Calculated properties

Q: What does PBE0 give for La on Al's site next to interstitial Cu in alpha-Al2O3 (R-3c) (remark: the host may rearrange around La_Al–Cu_i(-1))?
A: The (+/-) thermodynamic transition level above the valence band edge is 7.41 eV.

Task: estimate the r²SCAN+rVV10 result for the (001) face of orthorhombic barium ditelluride (Pnma) (Ba-terminated, with Te beneath, from the bulk band edges).
Answer: CBM depth below vacuum 3.32 eV

Task: estimate the hybrid DFT (HSE06) result for a random solid solution of AlNb0.35Ta0.65O4 (C2/m).
Answer: energy of the lowest conduction band near the k-point (0.45, 0, 0.31) above the valence-band top 5.39 eV, energy of the lowest conduction band near the k-point (0.83, 0, −0.17) above the valence-band top 5.47 eV and energy of the lowest conduction band near the k-point (0.03, 0.43, 0.48) above the valence-band top 5.71 eV

Q: What does hybrid DFT (HSE06) give for a Mn substitutional on Sn in triclinic K2Au2SnS4 (P-1)?
A: The (+/0) thermodynamic transition level above the valence band edge is 0.27 eV, the (+/0) thermodynamic transition level below the conduction band edge is 2.40 eV, the (0/-) thermodynamic transition level above the valence band edge is 0.84 eV, the (0/-) thermodynamic transition level below the conduction band edge is 1.82 eV, the (-/2-) thermodynamic transition level above the valence band edge is 1.78 eV and the (-/2-) thermodynamic transition level below the conduction band edge is 0.89 eV.

Task: estimate the DFT (r2SCAN) result for the (201) face of monoclinic hafnium(IV) nitride (C2/m) (N-terminated, with Hf beneath).
Answer: mean tensile surface stress (τ11 + τ22)/2 2.0 N/m

Q: What does r²SCAN+rVV10 with HSE06 band edges give for a F substitutional on S in monoclinic Ca2Sb2S5 (P2_1/c) (on the 4e position, fractional coordinates 0.5, 0.01, 0.65)?
A: The (+/-) thermodynamic transition level above the valence band edge is 1.11 eV and the (+/-) thermodynamic transition level below the conduction band edge is 1.03 eV.

Task: estimate the hybrid DFT (HSE06) result for a Sn substitutional on Bi in monoclinic YBiSe3 (P2_1/m).
Answer: (+/0) thermodynamic transition level above the valence band edge 0.83 eV, (+/0) thermodynamic transition level below the conduction band edge 1.09 eV, (0/-) thermodynamic transition level above the valence band edge 0.85 eV and (0/-) thermodynamic transition level below the conduction band edge 1.07 eV

Q: What does DFT (r2SCAN) give for the (101) face of tetragonal YCoGa5 (P4/mmm) (terminated by a half-occupied layer of Y, with Ga beneath)?
A: The surface energy per unit area is 1.36 J m⁻².

Task: estimate the r²SCAN+rVV10 result for In4As3P (P-43m).
Answer: formation energy -0.35 eV atom⁻¹

Q: What does r²SCAN+rVV10 with HSE06 band edges give for Se on S's site in TiS3 (P21/m) (site 2e at 0.62 0.25 0.83, in the growth that favours it most)?
A: The defect formation energy at mid-gap is 0.24 eV.

Q: What does DFT (r2SCAN) give for a neutral Zr monovacancy in hexagonal Zr5MnSb3 (P-62m) (3g position, fractional coordinates 0.71, 0, 0.5, Zr-rich chemical potential)?
A: The unrelaxed defect formation energy is 1.99 eV and the ΔM_tot is 0.0 μB.

Q: What does r²SCAN+rVV10 give for monoclinic BaCoGa (P2_1/m)?
A: The exfoliation energy per unit area is 33.0 meV/Å², the energy per atom required to isolate a layer from the bulk is 104 meV atom⁻¹, the monolayer density of states at the Fermi level is 0.55 per eV per atom, the monolayer work function is 2.44 eV and the net moment μ_net of the free-standing layer is 1.4 μB per formula unit.

Q: What does hybrid DFT (HSE06) give for the (221) face of monoclinic AgGaTeS (Cc) (AgS-terminated, with AgGa2Te2S beneath, from the bulk band edges)?
A: The ionization energy is 5.75 eV.

Q: What does hybrid DFT (HSE06) give for the (11-1) face of monoclinic Cd2Ge2As3P (C2) (P-terminated, with CdGe beneath, from the bulk band edges)?
A: The CBM depth below vacuum is 4.37 eV.

Task: estimate the r²SCAN+rVV10 result for a random solid solution of B0.625Ga0.375N (P6_3/mmc) (remark: The cell didn't keep the structure that is given, since its atoms moved up to 1.1 Å from their sites, so its values are those of a distorted form).
Answer: formation energy -0.84 eV atom⁻¹

Q: What does r²SCAN+U on a learned potential's paths give for O migration by the interstitial mechanism in double perovskite Ba2NiMoO6 (Fm-3m) (path: the easiest)?
A: The migration barrier is 1.11 eV.